Computed values

NaCuZrSe3 (Pnma) by TASK => TASK-calculated energy separation between the lowest direct gap and the fundamental gap 0.00 eV
Li2CN2 (P63/mmc) by TASK => TASK-calculated energy separation between the lowest direct gap and the fundamental gap 0.37 eV
La2MgGeO6 (R-3) by TASK => TASK-calculated energy separation between the lowest direct gap and the fundamental gap 0.12 eV
rhombohedral GaF3 by TASK => TASK-calculated energy separation between the lowest direct gap and the fundamental gap 0.00 eV